Calculated properties

Cs2SrCaBr6 [Fm-3m] / PBEsol / incompressibility: 21 GPa
Rb4HI3 [Pm-3m] / PBEsol / incompressibility: 11 GPa
Ca2BaTe3 [P-3m1] / PBEsol / incompressibility: 37 GPa
Cd3HgZn2Se6 [P1] / PBEsol / incompressibility: 56 GPa
TiSnSe4 [C2/m] / r²SCAN+D3(BJ) / incompressibility: 33 GPa
BeCd2STe2 [I-4m2] / PET-OMAD-S (machine-learned potential) / incompressibility: 51 GPa
CaSc2AlO [P4/mmm] / PBEsol / incompressibility: 88 GPa
TlGaS2 [I4/mcm] / PET-OMAD-S (machine-learned potential) / incompressibility: 29 GPa
half-Heusler ZrRhSb / PET-OMAD-S (machine-learned potential) / incompressibility: 132 GPa
SrAg2SiS4 [I222] / PBEsol / incompressibility: 55 GPa
Ti2NbMo3N6 [R3] / PET-OMat-S (machine-learned potential) / incompressibility: 306 GPa
BiAsO4 [Pbcn] / PET-OMat-S (machine-learned potential) / incompressibility: 113 GPa
CsRbPdCl4 [Pmmm] / N12 / incompressibility: 10 GPa
TiHf2Ge6 [C222] / PBEsol / incompressibility: 128 GPa
SrAl2HfO6 [R3] / HISS / incompressibility: 179 GPa
ZrPt2Ag [I4/mmm] / PET-OMat-S (machine-learned potential) / incompressibility: 179 GPa